Crystal & Space group & Functional & Remark & E_mix (ref. Sb4SeTe5 and Bi4SeTe5, both C2/m) [meV per atom] \\
\hline
BiSb3SeTe5 & Cm & HSE06+D3(BJ) & doubtful: it includes the strain energy of another functional's geometry & 4.413 \\